a-(Si0.11Te0.89)O2 was studied in r2SCAN+rVV10 (remark: a learned potential made the glass), where its density equals 5.257 g/cm³, its Young's modulus equals 44.2 GPa, its mean coordination of the cations equals 4.09, its mean bond length equals 1.938 Å and its formation energy equals -1.28 eV/atom. Within r2SCAN, a-Hf20.6Ba19O60.3 (remark: a learned potential made the glass) is found to have a static dielectric constant of 15.7. Within r2SCAN, amorphous Hf64Ta36 oxide (remark: a learned potential made the glass) is found to have a static dielectric constant of 19.7. amorphous germanium-antimony-tellurium (12 at.% Ge, 54 at.% Sb and 34 at.% Te) was studied in r2SCAN with HSE06's shift (remark: a learned potential made the glass; this method failed a lab check: Tauc gap, between like materials), where its calculated Tauc gap equals 0.263 eV. Within r2SCAN with HSE06's shift, a-Hf21.4La15.5O56.7N6.3 (remark: a learned potential made the glass) is found to have a calculated Tauc gap of 4.27 eV and a refractive index at 633 nm of 2.129. amorphous In75Mg25 oxide was studied in r2SCAN (remark: a learned potential made the glass), where its static dielectric constant equals 14.3. Within r2SCAN, tungsten-boron amorphous alloy (73 at.% W and 27 at.% B) (remark: a learned potential made the glass) is found to have a density of 16.84 g/cm³, a mean coordination of 11.9, a mean bond length of 2.685 Å and a formation energy of 0.132 eV/atom. Within r2SCAN with HSE06's shift, a-Si39.5O23.6N36.9 (remark: a learned potential made the glass) is found to have a calculated Tauc gap of 4.72 eV and a refractive index at 633 nm of 1.831. Within r2SCAN+rVV10, amorphous germanium-antimony-selenium (49 at.% Ge, 17 at.% Sb and 34 at.% Se) (remark: a learned potential made the glass) is found to have a density of 5.150 g/cm³, a Young's modulus of 39.6 GPa, a mean coordination of 3.19, a mean bond length of 2.542 Å and a formation energy of -0.0212 eV/atom. Within r2SCAN, a-La14.5Hf13.8Al8.9O62.8 (remark: a learned potential made the glass) is found to have a static dielectric constant of 20.4. a-Hf25.1Sr15.4O47N12.5 was studied in r2SCAN with HSE06's shift (remark: a learned potential made the glass), where its calculated Tauc gap equals 3.99 eV and its refractive index at 633 nm equals 2.063. Within r2SCAN, a-Al18.5Si13.2Na9.5O58.8 (remark: a learned potential made the glass) is found to have a static dielectric constant of 6.28. Within r2SCAN with HSE06's shift, a-Si21.3P7.3Na4.2Ba2.1O65.1 (remark: a learned potential made the glass) is found to have a calculated Tauc gap of 6.89 eV and a refractive index at 633 nm of 1.499. Within r2SCAN with HSE06's shift, a-Zr12.9Al12.5Hf7.4Ba4O63.2 (remark: a learned potential made the glass) is found to have a calculated Tauc gap of 5.34 eV and a refractive index at 633 nm of 1.951. a-Si37.8Y4.7O7.5N50.1 was studied in r2SCAN with HSE06's shift (remark: a learned potential made the glass), where its calculated Tauc gap equals 4.31 eV and its refractive index at 633 nm equals 2.020. Within r2SCAN, a-Zn27.9Ga11.7In2.7Si2.7O55 (remark: a learned potential made the glass) is found to have a static dielectric constant of 12.3. a-SiB0.354C0.5N0.229 (2.721 g/cc) was studied in r2SCAN+rVV10 (remark: a learned potential made the glass), where its Young's modulus equals 220 GPa, its mean coordination equals 3.89, its mean bond length equals 1.936 Å, its formation energy equals 0.0338 eV/atom and its pressure equals -0.98 GPa. Within r2SCAN with HSE06's shift, amorphous Pb45Nb27Zr20Bi8 oxide (remark: a learned potential made the glass) is found to have a calculated Tauc gap of 3.52 eV and a refractive index at 633 nm of 2.225. amorphous germanium-antimony-tellurium (30 at.% Ge, 34 at.% Sb and 36 at.% Te) was studied in r2SCAN+rVV10 (remark: a learned potential made the glass), where its density equals 5.774 g/cm³, its Young's modulus equals 31.0 GPa, its mean coordination equals 3.05, its mean bond length equals 2.764 Å and its formation energy equals 0.0844 eV/atom. a-Zr27.6La6.9O65.5 was studied in r2SCAN with HSE06's shift (remark: a learned potential made the glass), where its calculated Tauc gap equals 5.23 eV and its refractive index at 633 nm equals 2.151. amorphous germanium-antimony-tellurium-sulfur (19 at.% Ge, 36 at.% Sb, 28 at.% Te and 17 at.% S) was studied in r2SCAN with HSE06's shift (remark: a learned potential made the glass), where its refractive index at 1550 nm equals 4.642. Within r2SCAN, cobalt-iron-yttrium-boron amorphous alloy (46 at.% Co, 29 at.% Fe, 16 at.% Y and 9 at.% B) (remark: a learned potential made the glass) is found to have a density of 7.040 g/cm³, a mean coordination of 11.7, a mean bond length of 2.648 Å and a formation energy of 0.0114 eV/atom. amorphous Ge7Se78Te15 was studied in r2SCAN+rVV10 (remark: a learned potential made the glass), where its density equals 4.513 g/cm³, its Young's modulus equals 14.5 GPa, its mean coordination equals 2.17, its mean bond length equals 2.440 Å and its formation energy equals 0.0327 eV/atom. Within r2SCAN with HSE06's shift, a-Hf17.1Zr14.6Sc3.9O54.7N9.7 (remark: a learned potential made the glass) is found to have a calculated Tauc gap of 3.80 eV and a refractive index at 633 nm of 2.264.